{"formula": "Ni2Si", "sg": "Pnma", "case": "vacancy-mediated migration of Co, substitutional on the Ni site, paired with a Ni vacancy, b < a < c setting", "xc": "PBEsol on r2SCAN geometries", "remark": "not checked against measurements; activation energies built on it missed their lab check", "migration barrier Em (∥ [010]) [eV]": 1.38, "upper-bound migration barrier for diffusion in the (100) plane [eV]": 1.73, "upper bound on the migration barrier for three-dimensional diffusion [eV]": 2.02, "E_saddle,max (solute hops) − E_min (solute–vacancy pair) [eV]": 1.38}
{"formula": "reaction Ti(Cp)* + H* → Ti* + CpH* on Si/Ti-terminated C54-TiSi2(131) (axes a < b < c)", "xc": "optB88-vdW//rev-vdW-DF2", "remark": "the same calculation in rev-vdW-DF2 missed its lab check; only an estimate, as no saddle converged", "barrier height from the separately adsorbed reactants [eV]": 2.50}
{"formula": "amorphous In-Zn oxide (In:Zn = 1:3)", "case": "O atom (bonded to 4 Zn; 3.91 Å from the defect) at interstitial H (charge +1; as a hydroxyl; nearest metals Zn at 2.3 Å, Zn at 2.4 Å, Zn at 2.5 Å, Zn at 2.8 Å and In at 3.3 Å)", "xc": "HSE06 on r2SCAN geometries", "remark": "such values missed their lab check; a learned potential made the glass; includes a lasting rearrangement of the glass", "¹⁷O NMR quadrupolar coupling parameter C_Q [MHz]": 2.39}
{"formula": "single Cl atom adsorbed on free-standing monolayer 2H-MoS2 under −2% biaxial strain", "xc": "dielectric-dependent range-separated hybrid r2SCAN", "equilibrium charge state at midgap [e]": 0.00, "highest stable charge state [e]": 1, "stable charge state, min. [e]": -1}
{"formula": "monoclinic ZrO2", "sg": "P21/c", "case": "Ga on Zr's site next to N on O's site, charge +3, spin 1/2, on the O site with 3 Zr at a mean 2.09 Å, about C1 symmetry, nucleus: N with 2 O at 1.29 to 1.35 Å, 1 Ga at 1.94 Å and 1 Zr at 2.79 Å, part of the defect and with the most spin", "xc": "HSE06", "a_iso(¹⁴N) [MHz]": 43.0, "¹⁴N anisotropic hyperfine constant b (A∥ = a + 2b) [MHz]": 32.3, "¹⁴N nuclear quadrupole coupling constant [MHz]": 4.44, "asymmetry parameter of the electric-field-gradient (EFG) tensor": 0.33, "net spin within the atom's Voronoi cell [electrons]": 0.536, "s contribution to the site's PAW-sphere spin magnetisation [electrons]": 0.021}
{"formula": "wurtzite AlN", "sg": "P63mc", "case": "vacancy–Li complex (V_N–Li_Al), charge +2, spin 1/2, about Cs symmetry, nucleus: Al with 4 N at 1.89 to 1.90 Å, 2.87 Å from the atom with the most spin", "xc": "r2SCAN on HSE06 geometries", "remark": "the isotropic part lacks core polarization", "²⁷Al Fermi contact coupling A_iso [MHz]": 7.41, "²⁷Al anisotropic hyperfine constant b (A∥ = a + 2b) [MHz]": 0.41}
{"formula": "aqueous oxidation of the Si-Sb bond of SiH2(OH)-SbH2 (a cluster model of antimony-doped silicon) by H2O2 with F⁻", "case": "+3 explicit H2O, [preassociated etchant] = 1 M, stepwise oxidation", "xc": "r2SCAN-D4/SMD//B3LYP-D4", "remark": "this method missed its lab check; a structure keeps a stray imaginary mode", "complexation free energy at 25 °C (reactant complex minus separated reactants) [kJ/mol]": 4.2}
{"formula": "hafnium–thallium neutral-atom pair in isolation", "case": "lowest state found, head-on (180° c.m. scattering), c.m. energies", "xc": "scalar-relativistic CCSD(T)", "remark": "not checked against measurements; lacks spin-orbit coupling, which matters here; less sure, as one determinant describes the pair poorly", "turning-point distance for a collision energy of 30 eV [angstrom]": 1.579}
{"formula": "amorphous phase of In-Ga-Zn-O with 1:3:2 cation stoichiometry", "case": "13 O atoms (those within 4 Å of the defect) at an O vacancy (charge 0; the missing O was bonded to 2 In, 1 Ga and 1 Zn; nearest metals In at 1.8 Å, Zn at 1.9 Å, In at 2.3 Å, Zn at 3.2 Å and Ga at 3.2 Å)", "xc": "r2SCAN", "remark": "not checked against measurements; a learned potential made the glass; includes a lasting rearrangement of the glass", "mean O 1s binding energy shift in the initial-state approximation, relative to the same atoms without the defect [eV]": 0.02}
{"formula": "(101)-oriented alpha-cristobalite SiO2 with 4.9 Q3 Si-OH surface sites per nm²", "case": "band of the free O-H stretch of hydrogen-bonded OH2 bonded to Mg (one mode per cell) at the reacting site before the step Mg-O-H* + HfCl4 → Mg-O-HfCl3* + HCl (earlier: MgCp2 binds at O-H and loses Cp as CpH, then H2O replaces the grafted group's Cp with OH, releasing CpH), simulation cell of 1.6 nm²", "xc": "rev-vdW-DF2", "remark": "other bonds also changed, which the equation doesn't show", "average length of the bonds undergoing the stretching vibration [angstrom]": 0.971}
{"formula": "non-crystalline InGaZnO4 with 6.9 surface OH per nm²", "case": "reaction O-WCl4* + H2O → O-WCl3(OH)* + HCl (co-reactant's ligand exchange; following O-H* + WCl5 → O-WCl4* + HCl; the grafted W is bonded to one O and one OH of the surface), surface supercell of 1.16 nm²", "xc": "transition-state theory on HSE06-D3(BJ)//r2SCAN+rVV10", "remark": "r2SCAN+rVV10 missed its lab check on barriers; a higher saddle may lie on the way; a lower path may exist; its electronic state is in doubt; one patch of a glass that a learned potential made; the barrier may be largely the molecule's release from another site; the products lie above the transition state; the reference surface relaxed to a lower form; the starting fragment isn't quite the equation's", "log10 of the number of barrier crossings per second per free site from the gas at 1 Torr, 200 °C": -3.0, "log10 of the number of barrier crossings per second per free site from the gas at 1 Torr, 300 °C": -2.3, "log10 of the number of barrier crossings per second per free site from the gas at 1 Torr, 400 °C": -1.8, "base-10 logarithm of the rate constant (s⁻¹) at 100 °C, with the adsorbed state as the initial state": -4.5, "base-10 logarithm of the rate constant (s⁻¹) at 200 °C, with the adsorbed state as the initial state": -0.9, "base-10 logarithm of the rate constant (s⁻¹) at 300 °C, with the adsorbed state as the initial state": 1.5}
{"formula": "VSi2", "sg": "P6222", "case": "self-supporting film (orientation (10-11), thickness 0.74 nm), 16 atomic planes, both surfaces truncated at the Si plane 0.60 Å above the next Si plane, current in the [11-2-3] direction at 300 K", "xc": "PBEsol on rescaled r2SCAN geometries", "remark": "not checked against measurements; functionals differ widely on its moments", "ballistic conductance per unit width [G₀/nm]": 2.76, "ballistic conductance per unit cross-sectional area [×10¹⁵ S/m²]": 0.289, "ballistic conductance per unit area relative to bulk": 0.615, "fraction of bulk conductivity at the same constant scattering time": 0.248}
{"formula": "reaction Ru(dmbd)(CO)3* → Ru(dmbd)(CO)2* + CO* on Ru(10-15) precovered with 5.9 O per nm²", "case": "1.69 nm² cell, dmbd: 2,3-dimethylbutadiene", "xc": "r2SCAN+rVV10//rev-vdW-DF2", "remark": "the same calculation in rev-vdW-DF2 missed its lab check on clean surfaces' barriers; the search may have missed a lower arrangement of the layer", "forward activation barrier from the adsorbed reactant [eV]": 0.08, "ETS − E(gas-phase reactant) [eV]": -3.76}
{"formula": "amorphous phase of In-Ga-Zn-O with 1:4:1 cation stoichiometry", "case": "O atom (of a hydroxyl; neighbours Ga at 1.87 Å (which has 4 O), Ga at 2.15 Å (5 O), In at 2.34 Å (6 O); H at 0.995 Å; 1.0 Å from the defect) at interstitial H (charge +1; as a hydroxyl; nearest metals Ga at 2.2 Å, Zn at 2.4 Å, Ga at 2.7 Å, In at 2.8 Å and In at 2.9 Å)", "xc": "r2SCAN with half a core hole", "remark": "such values missed their lab check; a learned potential made the glass", "O K-edge onset energy relative to that of the same atom in the defect-free cell [eV]": 1.98, "O K-edge absorption centroid shift relative to the same atom without the defect [eV]": 1.35}
{"formula": "indium gallium oxide (amorphous, 1 In per 2 Ga)", "case": "Ga atom (bonded to 5 O; 2.57 Å from the defect) at interstitial H (charge -1; as a hydroxyl; nearest metals Ga at 2.5 Å, Ga at 2.6 Å, In at 2.8 Å, In at 3.0 Å and In at 3.1 Å)", "xc": "r2SCAN", "remark": "such values missed their lab check; a learned potential made the glass; metals trap two of the electrons, and in HSE06 such forms are almost never as stable as charge +1; includes a lasting rearrangement of the glass", "C_Q(⁷¹Ga) [MHz]": 26.6, "EFG tensor asymmetry": 0.56}
{"formula": "monoclinic (P21/c) HfO2 with Sr on 3.12% of the cation sites and Ta on 6.25% of the cation sites", "case": "stress-free, one quasi-random Hf29Ta2SrO64 cell", "xc": "r2SCAN", "remark": "not checked against measurements", "total energy relative to the ferroelectric orthorhombic phase (Pca21) [meV per formula unit]": -54.6}
{"formula": "gaseous CFClBr2", "case": "name: dibromochlorofluoromethane", "xc": "binary-encounter-Bethe (BEB) theory on G0W0 levels//ωB97X-D3(BJ)", "remark": "this method missed its lab check", "maximum total electron ionization cross section σ_max [Å²]": 13.9}
{"formula": "amorphous Al2O3 on amorphous SiO2", "case": "Si atom (bonded to 1 H at 1.48 Å and 4 O at 1.70 to 1.78 Å; bonded to the added H; 4.1 Å into the amorphous SiO2 from the interface) at interstitial H (charge -1; 4.5 Å into the amorphous SiO2 from the interface) in a stack", "xc": "PBEsol ΔSCF on HSE06 geometries", "remark": "atoms' shifts narrowly missed their lab check; one small model of the interface; the frozen core made Si's shifts 12% too large in test molecules", "Si 2p core-level shift (CLS) referenced to the same atom in the defect-free cell [eV]": -2.21, "initial-state term of ΔEB(Si 2p) relative to the same atom in the defect-free model [eV]": -1.98, "core-hole screening contribution to the Si 2p shift with respect to the same atom in the absence of the defect [eV]": -0.23}
{"formula": "indium gallium oxide (amorphous, 1 In per 1 Ga)", "case": "O atom (bonded to 1 In and 3 Ga; to 3 Ga without the defect; 3.38 Å from the defect) at an O vacancy (charge 0; the missing O was bonded to 1 In and 2 Ga; nearest metals Ga at 1.5 Å, Ga at 1.7 Å, In at 2.3 Å, In at 3.5 Å and In at 3.6 Å)", "xc": "LAK on r2SCAN geometries", "remark": "such values missed their lab check; a learned potential made the glass; the sign means little, as η is near 1", "¹⁷O NMR quadrupolar coupling parameter C_Q [MHz]": 3.54}
{"formula": "zinc-blende AlP", "sg": "F-43m", "case": "H interstitial (H_i), defects of charge -1, ignoring scattering from mobile carriers", "xc": "PBEsol (partly with r2SCAN force constants) + T-matrix and Boltzmann transport", "remark": "the same calculation in r2SCAN missed its lab check on dopants that give free carriers; the defect's scattering is probably a little low; rough, as an atom is too loosely held to be harmonic", "κph (T = 300 K, n_def = 1 × 10¹⁷ cm⁻³) [W m⁻¹ K⁻¹]": 82.3, "lattice component of the thermal conductivity at room temperature with 1 × 10¹⁸ defects per cm³ [W m⁻¹ K⁻¹]": 79.9, "lattice thermal conductivity κl (300 K, 1e19 defects/cm³) [W m⁻¹ K⁻¹]": 69.0, "kph (300 K, defect conc. 1e20 cm⁻³) [W m⁻¹ K⁻¹]": 38.0, "phonon thermal conductivity at room temperature and a defect density of 1 × 10²¹ cm⁻³ [W m⁻¹ K⁻¹]": 9.57}
{"formula": "ferroelectric t-KNbO3(001) (P4mm) between (001)-oriented iron plates with no voltage across them", "case": "17 cation planes thick, ending in NbO2, bcc Fe strained to fit the film, abrupt single-domain model, at the interface that the polarization points toward", "xc": "r2SCAN+rVV10", "remark": "not checked against measurements", "interface distance d from the film's terminal cations to the electrode's first atomic layer [angstrom]": 1.90, "rumpling of the electrode's first atomic plane [angstrom]": 0.00, "QTAIM charge per unit area on the closer half of the electrode [e/nm²]": 1.98, "mean magnetic moment in the electrode's first plane [μB]": 2.81, "average atoms-in-molecules (AIM) charge q(O) of the film's outermost oxygen [e]": -1.23, "maximum protrusion of film oxygen beyond the film's outermost cations [angstrom]": -0.05}
{"formula": "aminated monoclinic HfO2(001) slab with 3.8 NH2 and 3.8 OH per nm², both in bridge sites", "case": "Mo atom (in ClMoO2; bonded to 2 O and Cl, and to N and O of the surface) of the adsorbed product of the step N-H* + MoO2Cl2 → N-MoO2Cl* + HCl, adsorbate coverage of 0.95 per nm²", "xc": "r2SCAN+rVV10", "remark": "the surface is metastable, as it has a lower form; the product may have lower forms", "shortest Mo–O bond [angstrom]": 1.68, "length of the longest molybdenum–oxygen bond [angstrom]": 1.77, "Mo–Cl bond length [angstrom]": 2.31, "Mo(adsorbate)-N(surface) bond distance [angstrom]": 1.96, "Mo(adsorbate)-O(surface) bond distance [angstrom]": 2.12, "z − z(top heavy atom of the adsorbate-free surface) [angstrom]": 1.2}
{"formula": "reaction Rh(CH2CHCH2)(CO)2* + H* → Rh(CO)2* + CH3CHCH2* on the Rh(100) surface", "xc": "optB88-vdW//rev-vdW-DF2", "remark": "this method puts whole depositions too far uphill", "reaction energy with each species adsorbed separately [eV]": -0.10}
{"formula": "gallium zinc oxide (amorphous, 5 Ga per 1 Zn)", "case": "Zn atom (bonded to 4 O and 1 H; to 5 O without the defect; 1.93 Å from the defect) at an O vacancy with one H 3.9 Å away (charge -1; as H on metal; the missing O was bonded to 2 Ga and 2 Zn; the metals nearest to the vacant site are Ga at 1.4 Å, Ga at 1.7 Å, Ga at 2.1 Å, Ga at 3.0 Å and Ga at 3.6 Å)", "xc": "LAK on r2SCAN geometries", "remark": "such values missed their lab check; a learned potential made the glass; metals trap two of the electrons", "QCC C_Q for Zn-67 [MHz]": -12.2}
{"formula": "indium gallium oxide (amorphous, 1 In per 5 Ga)", "case": "O atom (neighbours Ga at 1.88 Å (which has 4 O), Ga at 1.91 Å (4 O), In at 2.14 Å (5 O)), sample 8, generated by quenching, no defect introduced, smeared by 1 eV, energy axis anchored to the peak position measured for ZnO", "xc": "r2SCAN with a full core hole", "remark": "not checked against measurements; a learned potential made the glass", "maximum cross-section σ_max of the 1st of 2 O K-edge absorption peaks [Mb]": 1.30, "O K-edge XAS intensity at the top of peak 2 of 2 (as a cross section) [Mb]": 0.90}
{"formula": "one He atom on free-standing pristine monolayer 1T-PtSe2", "case": "at the transition state for passing through", "xc": "r2SCAN+rVV10", "remark": "bonds of the sheet break open", "pore expansion ⟨Δr∥⟩ (mean in-plane displacement of the nearest atoms, positive away from the guest) [angstrom]": 0.18}
{"formula": "fluorinated (010)-oriented beta-phase Ga2O3, fluorine areal density 11.6×10¹⁴ cm⁻²", "case": "ligand transfer F* + AlCl(CH3)2 → Cl* + AlF(CH3)2, which hands Cl to a top Ga atom (originally bonded to 3 F and 2 O; already with 2 Cl in place of as many F), cell area 1.37 nm²", "xc": "ωB97M-V//r2SCAN+rVV10", "remark": "not checked against measurements; the surface is metastable, as it has a lower form", "ΔE_min of the bound states found relative to the separated reactants [eV]": -2.87}
{"formula": "HfO2 (polar orthorhombic, No. 29) doped with Mg and Nb on 6.25% and 12.5% of the cation sites respectively", "case": "zero stress, single Hf26Nb4Mg2O64 SQS, single domain, axis 1 ∥ long axis, axis 3 ∥ P (fluorite reference)", "xc": "r2SCAN", "remark": "not checked against measurements", "C44 [GPa]": 88, "C55 [GPa]": 80, "C66 [GPa]": 123}
{"formula": "InN (space group P6_3mc) doped with 8.9×10²⁰ cm⁻³ of Te replacing 2.78% of the N atoms", "case": "non-SOC calculation, ordered array of neutral impurities, host at its undoped r2SCAN lattice constants", "xc": "r2SCAN", "remark": "the same calculation in HSE06 missed its lab check", "shift of the absorption edge to higher energy in the dopant-free host with the same number of extra electrons in jellium [eV]": 1.728, "optical effective mass of the undoped host with the same number of electrons added in a jellium background [m₀]": 0.427, "intraband plasma frequency of the pure host at equal electron doping with a homogeneous neutralizing background [eV]": 1.70}
{"formula": "Ge(001)-(2×1) with all other surface sites capped by H", "case": "reaction Ge2H6(g) → GeH3* + GeH3* (dissociative adsorption; GeH3 goes to the Ge atom and GeH3 to the Ga atom) at the two atoms of one dimer (bare Ge and bare Ga), surface supercell of 2.56 nm²", "xc": "HSE06-D3(BJ)//r2SCAN+rVV10", "remark": "not checked against measurements", "adsorption energy before reaction, E(adsorbed) − E(separated) [eV]": -0.75}
{"formula": "IrO2", "sg": "P42/mnm", "case": "Pt migration by the vacancy mechanism, on Ir's site, paired with a vacancy of Ir", "xc": "optB86b-vdW on r2SCAN geometries", "remark": "not checked against measurements; a structure wasn't relaxed in its final electronic state; activation energies built on it missed their lab check", "activation energy for migration in three dimensions [eV]": 4.53, "E_saddle,max (solute hops) − E_min (solute–vacancy pair) [eV]": 3.61}
{"formula": "gaseous RuCp(CO)", "case": "name: carbonyl(cyclopentadienyl)ruthenium", "xc": "G0W0@ωB97X-D3(BJ)//ωB97X-D3(BJ)", "remark": "not checked against measurements", "ionization energy of occupied level 7, counted from the highest, degenerate levels grouped [eV]": 9.8, "ionization energy of occupied level 8, counted from the highest, degenerate levels grouped [eV]": 10.4, "ionization energy of occupied level 9, counted from the highest, degenerate levels grouped [eV]": 13.3, "ionization energy of occupied level 10, counted from the highest, degenerate levels grouped [eV]": 13.9, "ionization energy of occupied level 11, counted from the highest, degenerate levels grouped [eV]": 14.3, "ionization energy of occupied level 12, counted from the highest, degenerate levels grouped [eV]": 14.7}